Task: estimate the HISS result for neutral antisite vanadium on the titanium sublattice in TiV2Sn (P42/mmc) (32 atoms per supercell).
Answer: density of states within about 0.4 eV of the Fermi level 0.719 states/eV per atom

Q: What does hybrid DFT (HSE06) give for the (110) surface of Nb2MoNi (P4/mmm) (d_slab = 4.5 Å)?
A: The calculated band gap is 0.00 eV.

Task: estimate the hybrid DFT (HSE06) result for the (100) surface of NbFe4B2 (Cmmm) (6.7 Å film).
Answer: density of states within about 0.2 eV of the Fermi level 0.345 states/eV per atom, spin polarisation near the Fermi level 3.47 % and largest spin moment on one atom 3.135 μB

Task: estimate the DFT (PBEsol) result for a gallium-on-zinc substitution (Ga_Zn) (site 2 of 4) in Cd3HgZn4Te8 (R3m) (1 out of 12) (remark: doubtful: it relaxed to a cell whose proportions differ from the given one's by over 8%).
Answer: substitution energy 0.90 eV

Q: What does DFT (r2SCAN) give for PrSF (P4/nmm)?
A: The largest spin moment on one atom is 1.859 μB.

Q: What does SOGGA give for ordered Sr0.25Ca0.75Ag (P4/mmm)?
A: The density of states within about 0.4 eV of the Fermi level is 0.673 states/eV per atom.

Q: What does DFT (r2SCAN) give for the (001) surface of RbCuTe3 (C2/c) (15.4 Å film)?
A: The density of states within about 0.2 eV of the Fermi level is 0.359 states/eV per atom.

Q: What does MEAM (force field) give for Pt5Ni (Cmmm)?
A: The volume is 14.4 Å³/atom.